Calculated properties

formula  space group  functional  remark  result
SnCo2V2Si  P-4m2  PBE  doubtful  one-third of the trace of the high-frequency dielectric tensor 30.93; mean long-wavelength refractive index 5.562
SnTiPb2O6  Amm2  PBE  -  one-third of the trace of the high-frequency dielectric tensor 6.256
NbTaLi2O6  R3  PBEsol  -  one-third of the trace of the high-frequency dielectric tensor 4.372; mean long-wavelength refractive index 2.091; refractive index difference n_e − n_o -0.392
Sr3ZrTi2O9  P-3m1  PBEsol  -  one-third of the trace of the high-frequency dielectric tensor 5.645; mean long-wavelength refractive index 2.376; refractive index difference n_e − n_o -0.004